Computed values

Formula; Symmetry; Functional; Shear modulus G [GPa]; Young's modulus [GPa]
Cu2FeO4; Imma, #74; r²SCAN+U+rVV10; 66; 175
GaS4Y6; Cmcm, #63; r²SCAN+rVV10; 43; 111
NaSbTe2; R-3m; r²SCAN+rVV10; 20; 51
Be35MoSe36; Cm, #8; r2SCAN meta-GGA; 38; 94